{"compound": "monoclinic NaGd(SO4)2", "space_group": "P2_1/m, no. 11", "method": "HSE", "theoretical smallest valence-to-conduction band separation at the same k-point [eV]": 7.33}
{"compound": "rhombohedral Tl2HgBe2F8", "space_group": "R-3m, no. 166", "method": "HSE", "theoretical smallest valence-to-conduction band separation at the same k-point [eV]": 3.93, "theoretical band gap including spin-orbit coupling [eV]": 3.86, "theoretical SOC-corrected minimum direct gap [eV]": 3.92}
{"compound": "orthorhombic TlNiPu2S4", "space_group": "Cmcm, no. 63", "method": "HSE", "theoretical smallest valence-to-conduction band separation at the same k-point [eV]": 0.81}
{"compound": "triclinic NbAsO4", "space_group": "P-1, no. 2", "method": "HSE", "theoretical smallest valence-to-conduction band separation at the same k-point [eV]": 4.06, "theoretical band gap including spin-orbit coupling [eV]": 3.80}
{"compound": "CsCuTe", "space_group": "C2/m", "method": "HSE", "theoretical smallest valence-to-conduction band separation at the same k-point [eV]": 1.68, "theoretical band gap including spin-orbit coupling [eV]": 1.62, "theoretical SOC-corrected minimum direct gap [eV]": 1.62}
{"compound": "Ba3Te2O9", "space_group": "P63/mmc", "method": "GW (G₀W₀@r2SCAN)", "theoretical smallest valence-to-conduction band separation at the same k-point [eV]": 5.28, "Z factor at the valence band edge": 0.77, "QP renormalization factor Z_CBM": 0.83, "theoretical band gap including spin-orbit coupling [eV]": 5.29, "theoretical SOC-corrected minimum direct gap [eV]": 5.29}
{"compound": "monoclinic NaTlZnCl4", "space_group": "P2_1/m, no. 11", "method": "HSE", "theoretical smallest valence-to-conduction band separation at the same k-point [eV]": 5.42, "theoretical band gap including spin-orbit coupling [eV]": 4.92, "theoretical SOC-corrected minimum direct gap [eV]": 5.19}
{"compound": "ErVF6", "space_group": "Fm-3m", "method": "r2SCAN+U", "remark": "4f levels left out", "theoretical smallest valence-to-conduction band separation at the same k-point [eV]": 1.89}
{"compound": "rhombohedral Rb3Tl3MnCl8", "space_group": "R-3m, no. 166", "method": "HSE", "theoretical smallest valence-to-conduction band separation at the same k-point [eV]": 4.81, "theoretical band gap including spin-orbit coupling [eV]": 4.54}
{"compound": "orthorhombic CaLa2Fe3O9", "space_group": "Pnma, no. 62", "method": "HSE", "theoretical smallest valence-to-conduction band separation at the same k-point [eV]": 0.87}
{"compound": "monoclinic CaBiO3", "space_group": "P2_1/c, no. 14", "method": "GW (G₀W₀@r2SCAN)", "theoretical smallest valence-to-conduction band separation at the same k-point [eV]": 2.42, "Z factor at the valence band edge": 0.74, "QP renormalization factor Z_CBM": 0.77, "theoretical band gap including spin-orbit coupling [eV]": 1.69, "theoretical SOC-corrected minimum direct gap [eV]": 2.32}
{"compound": "orthorhombic RbTlPdCl4", "space_group": "Pmmm, no. 47", "method": "r2SCAN+rVV10", "theoretical smallest valence-to-conduction band separation at the same k-point [eV]": 1.70, "theoretical band gap including spin-orbit coupling [eV]": 1.51}
{"compound": "monoclinic SnWO4", "space_group": "P2_1/c, no. 14", "method": "HSE", "theoretical smallest valence-to-conduction band separation at the same k-point [eV]": 3.17, "theoretical band gap including spin-orbit coupling [eV]": 3.10, "theoretical SOC-corrected minimum direct gap [eV]": 3.14, "lab value": "SnWO4 (β, P213): band gap 2.7 eV (approximate), optical gap 2.91 eV (powder, microcubes)"}
{"compound": "LiYGe2O6", "space_group": "C2/c", "method": "HSE", "theoretical smallest valence-to-conduction band separation at the same k-point [eV]": 5.71, "theoretical band gap including spin-orbit coupling [eV]": 5.59}
{"compound": "monoclinic C6H8CoO4", "space_group": "C2/c, no. 15", "method": "HSE", "theoretical smallest valence-to-conduction band separation at the same k-point [eV]": 4.48}
{"compound": "Ac2Ta2O7Cl2", "space_group": "C2/m", "method": "r²SCAN", "theoretical smallest valence-to-conduction band separation at the same k-point [eV]": 3.57, "theoretical band gap including spin-orbit coupling [eV]": 3.36}